DFT results

am-Al2O3 with a surface OH concentration of 7.2 per nm², C atom (bonded to 3 H and S) of intact adsorbed MeSO3H, surface concentration Γ = 0.90 nm⁻² / PBEsol ΔSCF on r2SCAN+rVV10 geometries (remark: its lab check passed, but had no case like this; one small patch, and a learned potential made the glass; the surface is metastable, as it has a lower form; at best metastable, as a reacted form is lower) / carbon 1s ionisation energy referred to the adsorbate-free surface's vacuum level after calibration against a single measured line 291.04 eV
zinc-blende InAs (F-43m), P on As's site, neutral / r2SCAN + T-matrix (remark: not checked against measurements; the host's gap nearly or wholly closes in this functional) / frequency of resonant phonon scattering 2.4 THz
CoSi2 (Fm-3m), Ru atom occupying a Si lattice site (Ru_Si) / r2SCAN (remark: not checked against measurements) / solution energy of Ru relative to bulk Ru and bulk Si 0.73 eV
4H-SiC (P63mc), Co on Si's site, 4H polytype, charge -1, spin 2, on the hexagonal site of Si, about Cs symmetry, nucleus: C with 4 Si at 1.87 to 1.89 Å, 4.75 Å from the atom with the most spin, mean of 4 alike / PBEsol on HSE06 geometries (remark: the ground state is unsure; not a gapped ground state in this method) / carbon-13 contact hyperfine coupling 2.35 MHz / ¹³C anisotropic hyperfine parameter b (A∥ = a + 2b) 0.80 MHz / integrated spin magnetization in the atom's Voronoi volume 0.024 electrons
zincblende Si0.5Ge0.5, complex of a vacant Ge site and an interstitial O atom (Va_Ge–O_i), an ordered alloy, charge 0, atom: O with 2 Si at 1.69 Å, part of the defect / HSE06 ΔSCF on r2SCAN geometries (remark: such values missed their lab check; one k-point can split like atoms by about 0.3 eV) / O 1s core-level binding energy shift relative to interstitial O in charge state 0 0.92 eV
ZB Al0.67Sc0.33N containing 2.08% lanthanum (cation basis), cell and ions relaxed to zero stress, single Al31Sc16LaN48 SQS cell / r2SCAN+rVV10 / cell volume normalized per cation site 23.63 Å^3
gas-phase dissociative electron attachment e⁻ + iPrCpH → iPrCp⁻ + H, parent molecule: 1-isopropylcyclopentadiene / ωB97M-V//ωB97X-D3(BJ) (remark: not checked against measurements) / E_th (thermochemical, 0 K) 1.68 eV
AlN, complex of a Si atom occupying an Al lattice site and a vacant Al site (Si_Al–Va_Al), charge -2, atom: N with 3 Al at 1.78 to 1.80 Å, 2.1 Å from the defect / PBEsol ΔSCF on r2SCAN geometries (remark: such values missed their lab check) / ΔBE(N 1s) vs. defect-free bulk -2.53 eV
gas-phase ion-pair formation e⁻ + LaCp3 → LaCp2⁺ + Cp⁻ + e⁻ / r2SCAN-D4//ωB97X-D3(BJ) (remark: not checked against measurements) / E_th (thermochemical, 0 K) 6.99 eV
Hf(NMe2)4 adsorbed on β-Si3N4(0001) with 6.0 NH2 and 6.0 NH per nm², undissociated, 0.67 molecules/nm² / RPBE-D3//r2SCAN+rVV10 (remark: not checked against measurements) / adsorption energy, defined as E(adsorbate/surface) − E(surface) − E(free adsorbate) -0.93 eV
reaction acac* → CH3C(O)CHC(CH2)O* + H* on Al-terminated θ-CuAl2(001), acac: acetylacetonate / rev-vdW-DF2 (remark: not checked against measurements; the surface itself rearranges) / surface reaction energy ΔE, each adsorbate in its own cell -0.05 eV
the gas-phase ion-pair formation e⁻ + Si(NMe2)2(OiPr) → Si(NMe2)2⁺ + OiPr⁻ + e⁻ / r2SCAN-D4//ωB97X-D3(BJ) (remark: not checked against measurements) / E_th (thermochemical, 0 K) 8.60 eV